DFT results

When Ru adatom on a free-standing 1H-MoTe2 monolayer containing a single top-layer Te vacancy (adsorbed from above) is calculated with r²SCAN+rVV10 (remark: this method missed its lab check), the height above the sheet's mid-plane is 1.19 Å.

When one Zr atom on free-standing monolayer h-BN with a 21.8° tilt boundary of pentagons and heptagons, with B-B bonds (at the transition state for passing through) is calculated with r²SCAN+rVV10, the height above the sheet's mid-plane is -0.08 Å, the Bader charge of Zr is 1.78 e, the Hirshfeld moment of Zr is 0.43 μB, the net spin moment is 2 μB, the shortest Zr-N distance is 2.03 Å and the shortest Zr-B distance is 2.12 Å.

When one Ti atom on free-standing monolayer 1H-NbS2 with one S vacancy in the upper face (at the transition state for passing through) is calculated with rev-vdW-DF2, the height above the sheet's mid-plane is -0.78 Å, the Bader charge of Ti is 1.53 e, the Hirshfeld moment of Ti is 0.00 μB, the net spin moment is 0 μB, the shortest Ti-S distance is 2.27 Å and the shortest Ti-Nb distance is 2.97 Å.

When Cu adatom on a free-standing 1H-MoS2 monolayer containing a single top-layer S vacancy (relaxed adsorption configuration, approached from below) is calculated with r²SCAN+rVV10 (remark: this method missed its lab check), the height above the sheet's mid-plane is -2.69 Å.

When Na adatom on free-standing 1L 1H-MoS2 with one top-face S atom exchanged for O (saddle-point geometry for through-sheet diffusion) is calculated with r²SCAN+rVV10, the height above the sheet's mid-plane is -0.14 Å, the Bader charge of Na is 0.79 e, the Hirshfeld moment of Na is 0.01 μB, the net spin moment is 1 μB, the shortest Na-O distance is 2.02 Å and the shortest Na-Mo distance is 2.30 Å.

We ran r²SCAN+rVV10 on one Ir atom on free-standing monolayer 1H-MoTe2 with one Te vacancy in the upper face (where it lands from below) (remark: this method missed its lab check) and found that its height above the sheet's mid-plane is -2.77 Å.

We ran r²SCAN+rVV10 on one Al atom on free-standing monolayer h-BN with a 21.8° tilt boundary of pentagons and heptagons, with N-N bonds (where it lands from above) (remark: this method missed its lab check) and found that its height above the sheet's mid-plane is 2.37 Å.

We ran r²SCAN+rVV10 on one Li atom on a free-standing h-BN sheet, one layer thick, with a 21.8° grain boundary built from 5-7 dislocation cores with N-N bonds (relaxed adsorption configuration, approached from below) (remark: this method missed its lab check) and found that its height above the sheet's mid-plane is -2.22 Å.

When Rh single atom on defective free-standing 1H-MoSe2 monolayer with a four-atom vacancy (1 Mo + 3 neighbouring Se) cut from the upper side (relaxed adsorption configuration, approached from below) is calculated with r²SCAN+rVV10 (remark: this method missed its lab check), the height above the sheet's mid-plane is -0.31 Å.

When one Sc atom on a free-standing octahedral (1T) ZrS2 monolayer missing one S atom from its upper face (saddle-point geometry for through-sheet diffusion) is calculated with r²SCAN+rVV10, the height above the sheet's mid-plane is 0.71 Å, the Bader charge of Sc is 1.65 e, the Hirshfeld moment of Sc is 0.00 μB, the net spin moment is 1 μB, the shortest Sc-S distance is 2.43 Å and the shortest Sc-Zr distance is 2.92 Å.

When one Ta atom on a free-standing octahedral (1T) PtS2 monolayer missing one S atom from its upper face (saddle-point geometry for through-sheet diffusion) is calculated with r²SCAN+rVV10, the height above the sheet's mid-plane is -2.08 Å, the Bader charge of Ta is 1.50 e, the Hirshfeld moment of Ta is 1.36 μB, the net spin moment is 5 μB, the shortest Ta-S distance is 2.26 Å and the shortest Ta-Pt distance is 2.84 Å.

We ran r²SCAN+rVV10 on one gallium atom on an unsupported GaS monolayer with one sulfur vacancy on the upper side (adsorbed from above) (remark: this method missed its lab check) and found that its height above the sheet's mid-plane is 3.53 Å.

We ran r²SCAN+rVV10 on one Ag atom on free-standing monolayer 1H-MoS2 with two neighbouring S vacancies in the upper face (where it lands from above) (remark: this method missed its lab check) and found that its height above the sheet's mid-plane is 2.10 Å.

When Ru adatom on a free-standing 1H-WS2 monolayer containing a single top-layer S vacancy (saddle-point geometry for through-sheet diffusion) is calculated with r²SCAN+rVV10, the height above the sheet's mid-plane is -0.55 Å, the Bader charge of Ru is 0.00 e, the Hirshfeld moment of Ru is 0.49 μB, the net spin moment is 2 μB, the shortest Ru-W distance is 2.20 Å and the shortest Ru-S distance is 2.25 Å.

We ran r²SCAN+rVV10 on isolated zinc atom on a free-standing hexagonal BN monolayer with a single nitrogen vacancy (saddle-point geometry for through-sheet diffusion) and found that its height above the sheet's mid-plane is 0.93 Å, its Bader charge of Zn is 0.35 e, its Hirshfeld moment of Zn is 0.07 μB, its net spin moment is 1 μB, its shortest Zn-B distance is 1.90 Å and its deformation energy of the sheet is 4.69 eV.

We ran r²SCAN+rVV10 on Pd adatom on free-standing 1L 1H-MoTe2 with one top-face Te atom exchanged for O (saddle-point geometry for through-sheet diffusion) and found that its height above the sheet's mid-plane is 1.24 Å, its Bader charge of Pd is -0.11 e, its Hirshfeld moment of Pd is 0.00 μB, its net spin moment is 0 μB, its shortest Pd-O distance is 2.06 Å and its shortest Pd-Mo distance is 2.50 Å.

When one Ti atom on unsupported monolayer hexagonal BN containing a Stone-Wales defect (relaxed adsorption configuration, approached from below) is calculated with r²SCAN+rVV10 (remark: this method missed its lab check; the atom heals the defect), the height above the sheet's mid-plane is -1.70 Å.

We ran r²SCAN+rVV10 on one Sc atom on a free-standing octahedral (1T) PtSe2 monolayer missing one Se atom from its upper face (saddle-point geometry for through-sheet diffusion) and found that its height above the sheet's mid-plane is 0.24 Å, its Bader charge of Sc is 1.70 e, its Hirshfeld moment of Sc is 0.08 μB, its net spin moment is 1 μB, its shortest Sc-Pt distance is 2.47 Å and its shortest Sc-Se distance is 2.63 Å.

When isolated magnesium atom on a free-standing hexagonal BN monolayer with a single nitrogen vacancy (adsorbed from above) is calculated with r²SCAN+rVV10 (remark: this method missed its lab check), the height above the sheet's mid-plane is 2.61 Å.

When one In atom on free-standing monolayer 1H-WSe2 with a vacancy of one W and three of its Se neighbours (cut from the upper face) (where it lands from above) is calculated with r²SCAN+rVV10 (remark: this method missed its lab check), the height above the sheet's mid-plane is 2.68 Å.

We ran r²SCAN+rVV10 on one Mn atom on a free-standing octahedral (1T) SnS2 monolayer missing one S atom from its upper face (saddle-point geometry for through-sheet diffusion) and found that its height above the sheet's mid-plane is -0.52 Å, its Bader charge of Mn is 1.05 e, its Hirshfeld moment of Mn is 3.18 μB, its net spin moment is 3 μB, its shortest Mn-S distance is 2.27 Å and its shortest Mn-Sn distance is 2.62 Å.

When Fe adatom on free-standing 1L 1H-WS2 with one top-face S atom exchanged for O (adsorbed from above) is calculated with r²SCAN+rVV10 (remark: this method missed its lab check), the height above the sheet's mid-plane is 2.64 Å.

We ran rev-vdW-DF2 on Mo adatom on free-standing 1L 1H-TaS2 with one top-face S atom exchanged for O (adsorbed from above) (remark: the same calculation in r2SCAN+rVV10 missed its lab check) and found that its height above the sheet's mid-plane is 1.81 Å.

When Y single atom on free-standing 1L 1T-PtSe2 with one V_Pt (relaxed adsorption configuration, approached from below) is calculated with r²SCAN+rVV10 (remark: this method missed its lab check; the atom pulls one of the sheet's from its place), the height above the sheet's mid-plane is -1.62 Å.

When one Al atom on free-standing monolayer 1T-SnS2 with one S vacancy in the upper face (where it lands from below) is calculated with r²SCAN+rVV10 (remark: this method missed its lab check), the height above the sheet's mid-plane is -0.78 Å.

We ran rev-vdW-DF2 on one Ni atom on free-standing monolayer 1H-TaS2 with one S vacancy in the upper face (where it lands from below) (remark: the same calculation in r2SCAN+rVV10 missed its lab check) and found that its height above the sheet's mid-plane is -1.74 Å.

We ran r²SCAN+rVV10 on one rhodium atom on an unsupported GaSe monolayer with one selenium vacancy on the upper side (adsorbed from above) (remark: this method missed its lab check) and found that its height above the sheet's mid-plane is 2.37 Å.

We ran r²SCAN+rVV10 on Na adatom on a free-standing 1H-WS2 monolayer containing a single top-layer S vacancy (relaxed adsorption configuration, approached from below) (remark: this method missed its lab check) and found that its height above the sheet's mid-plane is -3.59 Å.

When isolated bismuth atom on a free-standing hexagonal BN monolayer with a single nitrogen vacancy (relaxed adsorption configuration, approached from below) is calculated with r²SCAN+rVV10 (remark: this method missed its lab check), the height above the sheet's mid-plane is -1.98 Å.

When one Fe atom on a free-standing octahedral (1T) SnS2 monolayer missing one S atom from its upper face (at its most stable site) is calculated with r²SCAN+rVV10, the height above the sheet's mid-plane is -0.90 Å, the Bader charge of Fe is 0.55 e, the Hirshfeld moment of Fe is 2.04 μB, the net spin moment is 2 μB, the shortest Fe-S distance is 2.26 Å and the shortest Fe-Sn distance is 2.49 Å.

We ran rev-vdW-DF2 on Al adatom on a free-standing 1H-TaS2 monolayer containing a single top-layer S vacancy (saddle-point geometry for through-sheet diffusion) and found that its height above the sheet's mid-plane is -1.05 Å, its Bader charge of Al is 1.95 e, its Hirshfeld moment of Al is 0.00 μB, its net spin moment is 0 μB, its shortest Al-S distance is 2.28 Å and its shortest Al-Ta distance is 2.64 Å.

We ran r²SCAN+rVV10 on one K atom on free-standing monolayer h-BN with a 21.8° tilt boundary of pentagons and heptagons, with N-N bonds (at its deepest site) and found that its height above the sheet's mid-plane is -2.59 Å, its Bader charge of K is 0.89 e, its Hirshfeld moment of K is 0.00 μB, its net spin moment is 1 μB and its shortest K-N distance is 2.58 Å.